{"compound": "hexagonal Cs7PTe2", "space_group": "P6_3/mmc", "method": "PBE", "E_form [eV/atom]": -0.7}